Simulation summary

Task: estimate the r2SCAN result for Al2TbGe2 (No. 164).
Answer: maximum phonon energy 40 meV

Task: estimate the r2SCAN+rVV10 result for Ga2SrSe2S2 (No. 66).
Answer: Sr RMS displacement per axis at 298 K 0.114 Å, Ga RMS displacement per axis at 298 K 0.102 Å, Se RMS displacement per axis at 298 K 0.103 Å and S RMS displacement per axis at 298 K 0.104 Å

Q: What does r2SCAN give for LiCuO2 (C2/m) (at 300 K)?
A: The phonon frequency at which cumulative κ_lat reaches 50% of the total is 143 cm⁻¹ and the phonon frequency at which cumulative κ_lat reaches 90% of the total is 252 cm⁻¹.

Q: What does HSE06 + spin-orbit coupling give for K2AuBi (Cmcm)?
A: The thermopower S (undoped, T = 900 K) is -325 μV K⁻¹.

Q: What does r2SCAN + spin-orbit coupling give for CuBaN (No. 15) (remark: The undoped crystal's own electrons and holes change the coefficient by 10 μV/K or more up to 10²⁰ per cm³ at 300 K, up to 10²⁰ at 600 K and up to 10²¹ at 900 K, and the second set's often at heavier doping and lower temperature too. Those values, of which some even have their sign reversed, hang on the gap, and on giving electrons and holes the same relaxation time. r2SCAN can close a real gap. HSE06 gives these bands a gap of 0.55 eV)?
A: The σ/τ (undoped, 300 K) is 1.8 ×10¹⁸ per Ω m s, the σ/τ (undoped, 600 K) is 4.1 ×10¹⁸ per Ω m s and the σ/τ (undoped, 900 K) is 6.9 ×10¹⁸ per Ω m s.

Q: What does r2SCAN give for BaBPO5 (P3121)?
A: The phonon free energy at 50 K is 98 meV atom⁻¹, the phonon free energy at 100 K is 96 meV atom⁻¹, the phonon free energy at 200 K is 88 meV atom⁻¹, the phonon free energy at 298 K is 74 meV atom⁻¹, the phonon free energy at 600 K is 1 meV atom⁻¹ and the phonon free energy at 1000 K is -145 meV atom⁻¹.

Task: estimate the HSE06 + spin-orbit coupling result for mobile electrons in Sr3P4 (No. 43).
Answer: peak τ-scaled power factor σS²/τ at room temperature 14 ×10¹⁰ W/(m K² s), peak τ-scaled power factor σS²/τ at 600 K 30 ×10¹⁰ W/(m K² s) and peak τ-scaled power factor σS²/τ at 900 K 41 ×10¹⁰ W/(m K² s)

Task: estimate the r2SCAN+U and HSE06 result for BaSm2NiO5 (Immm).
Answer: electronic dielectric constant 4.20, ionic dielectric constant 22.0, real part of the refractive index 2.05, Δn 0.041, electronic zero-frequency reflectivity R(0) 0.118 and αe 16.0 Å³ per formula unit

Q: What does r2SCAN+U give for InNiO3 (No. 161) (remark: has imaginary modes; without LO-TO splitting)?
A: The ω_max(Γ) is 595 cm⁻¹.

Q: What does r2SCAN and HSE06 give for potassium hexafluoroosmate(V) (No. 148)?
A: The electronic dielectric constant is 2.25, the ionic dielectric constant is 3.33, the real part of the refractive index is 1.50, the Δn is 0.023, the electronic zero-frequency reflectivity R(0) is 0.040 and the αe is 8.24 Å³ per formula unit.

Task: estimate the r2SCAN result for InBiCa2O6 (No. 14).
Answer: static dielectric constant 22.7

Task: estimate the r2SCAN result for MgK6O4 (No. 186).
Answer: electronic dielectric constant 2.93, ionic dielectric constant 5.66, real part of the refractive index 1.71, Δn 0.012, electronic zero-frequency reflectivity R(0) 0.069 and αe 19.0 Å³ per formula unit